Compound & Space group & Case & Method & Remark & Result \\
\hline
amorphous SiO₂ with 4.1 OH/nm² & - & band of the bend of OH bonded to Hf and Si (one mode per cell) at the reacting site before the step O-H* + O-HfBr3* → (O)2HfBr2* + HBr (earlier: HfBr4 binds at O-H and loses Br as HBr), 1.5 nm² cell & rev-vdW-DF2 & such values missed their lab check in r2SCAN+rVV10; one small patch, and a learned potential made the glass & ω_harm 1182 cm⁻¹ \\
clean Mo(110) & - & band of the C-H stretch of CH bonded to two C and Co (the higher in wavenumber of 2 such; 3 modes per cell) at the reacting site after the step CoCp(CO)2 → Co(C5H5)(CO)* + CO*, 1.1 nm² cell & rev-vdW-DF2 & such values missed their lab check in r2SCAN+rVV10; the product may have lower forms & intensity-weighted average harmonic wavenumber 3149 cm⁻¹ \\
clean Ir(111) & - & band of the umbrella of CH3 bonded to Pt (the higher in wavenumber of 2 such; one mode per cell) at the reacting site after the step Pt(MeCp)Me3 → C9H15Pt* + H* (Pt(MeCp)Me3 dissociates at a C-H bond of the ring's methyl), 1.0 nm² cell & rev-vdW-DF2 & such values missed their lab check in r2SCAN+rVV10; the product may have lower forms & ω_harm 1239 cm⁻¹ \\
hydroxylated m-HfO₂(-111) surface (OH coverage: 2.3 nm⁻² terminal, 2.3 nm⁻² bridging) & - & band of the skeletal bend at C bonded to two C and N (mixed with the skeletal bend at CH bonded to two C; the 2nd highest in wavenumber of 3 such; one mode per cell) at the reacting site after the step OH* + aniline → NHPh* + H2O, 1.3 nm² cell & DFT-PBEsol & such values missed their lab check in r2SCAN+rVV10; the product may have lower forms & ω_harm 537 cm⁻¹ \\
wurtzite GaN & P6₃mc, No. 186 & beryllium atom occupying a gallium lattice site neighboring a fluorine atom occupying a nitrogen lattice site, charge -1, C1 but nearly Cs symmetry, local vibrational mode: the 2nd highest of 4, in a phonon gap & HSE06 at r2SCAN's lattice & its lab check passed, but had no case like this & harmonic vibrational wavenumber 479 cm⁻¹ \\
3C-SiC & F-43m & interstitial H next to interstitial H, 3C polytype, charge 0, Cs symmetry, local vibrational mode: the 5th highest of 5, in a phonon gap & DFT-r2SCAN & its lab check passed, but had no case like this & harmonic vibrational wavenumber 700 cm⁻¹; harmonic LVM frequency ω after D substitution of both H atoms in the defect 674 cm⁻¹; harmonic vibrational frequency with carbon-13 substituted for carbon-12 at a neighbouring site 1.08 Å from the defect's hydrogen atom 688 cm⁻¹ \\
hydroxylated α-Al₂O₃(0001) (15.3 bridging OH/nm²) & - & band of the C-C stretch of CH bonded to two C (mixed with the bend of CH bonded to two C; the 2nd highest in wavenumber of 3 such; one mode per cell) at the reacting site after the step O-H* + SiPh(OMe)3 → O-SiPh(OMe)2* + MeOH, 1.4 nm² cell & r2SCAN+rVV10 & such values missed their lab check in r2SCAN+rVV10; the product may have lower forms & ω_harm 1325 cm⁻¹ \\
monoclinic ZrO₂ & - & silicon atom occupying a zirconium lattice site neighboring the oxygen vacancy, charge +2, at a 4-fold site of O and a 3-fold site of O, C1 symmetry, local vibrational mode: the highest of 2, mainly a stretch of O-Si & HSE06 at r2SCAN's lattice & its lab check passed, but had no case like this; may lie within the host's longitudinal optical band & harmonic vibrational wavenumber 852 cm⁻¹ \\
Si(001)-2×1 without spectator adsorbates & - & band of the bend of CH bonded to three Si (2 modes per cell) at the reacting site before the step Cl* + H* → HCl(g) (at neighbouring atoms of two dimers in one row (Si-Cl and C-H)), 2.4 nm² cell & rev-vdW-DF2 & - & intensity-weighted average harmonic wavenumber 902 cm⁻¹ \\
NH₂/NH-terminated β-Si₃N₄(0001) (6.0 NH₂ nm⁻², 6.0 NH nm⁻²) & - & band of the N-H stretch of weakly hydrogen-bonded NH bonded to two Si (2 modes per cell) at the reacting site before the step Ru(dmbd)(CO)3 → Ru(dmbd)(CO)2* + CO (dmbd = 2,3-dimethylbutadiene), 1.5 nm² cell & DFT-PBEsol & such values missed their lab check in r2SCAN+rVV10 & intensity-weighted average harmonic wavenumber 3161 cm⁻¹ \\
zinc-blende CdTe & F-43m & P on Te's site next to P on Te's site, charge +1, C2v symmetry, local vibrational mode: the highest of 5, shared by the defect's P and P & DFT-r2SCAN & - & harmonic vibrational wavenumber 467 cm⁻¹; harmonic wavenumber for a supercell of 64 lattice sites with single-k-point sampling 465 cm⁻¹ \\
(0001)-oriented hexagonal La₂O₃ with a hydroxylated surface (OH coverage: 10.0 nm⁻²) & - & band of the O-H stretch of weakly hydrogen-bonded OH bonded to three La (the higher in wavenumber of 2 such; 2 modes per cell) at the reacting site after the step O-H* + HfCl4 → O-HfCl3* + HCl, 1.2 nm² cell & r2SCAN+rVV10 & such values missed their lab check in r2SCAN+rVV10; one of several forms of this termination; the product may have lower forms & intensity-weighted average harmonic wavenumber 3766 cm⁻¹; harmonic wavenumber after deuteration (H → D) 2741 cm⁻¹ \\
amorphous InGaZnO₄ with 6.9 OH/nm² & - & band of the antisymmetric Si-C stretch of CH3 bonded to Si (mixed with the rock of CH3 bonded to Si; 2 modes per cell) at the reacting site after the step O-H* + SiMe3(NMe2) → O-SiMe3* + HNMe2, 1.2 nm² cell & rev-vdW-DF2 & such values missed their lab check in r2SCAN+rVV10; one small patch, and a learned potential made the glass; the product may have lower forms & intensity-weighted average harmonic wavenumber 663 cm⁻¹ \\
clean Ru(0001) & - & band of the antisymmetric W-F stretch of F bonded to Ru and W (the lower in wavenumber of 2 such; one mode per cell) at the reacting site after the step WF6 → WF5* + F*, 1.0 nm² cell & r2SCAN+rVV10 & such values missed their lab check in r2SCAN+rVV10; the product may have lower forms & ω_harm 411 cm⁻¹ \\